Calculated properties

an O vacancy with added N near the interface of amorphous HfO2 on amorphous SiO2, 2.0 Å into the amorphous HfO2 from interface 1; HISS (remark: one site in one model; shallow levels aren't counted; the passivant doesn't stay bonded at the defect; the defect moves or rebonds away from this site; a nearby site is lower; a lower state of another sort isn't counted; includes a wider rearrangement of the stack; a more oxidized form may be more stable); equilibrium trap charge state with EF at Ev of a-HfO2 5 e; charge state of lowest formation energy at the conduction band minimum of amorphous HfO2 -1 e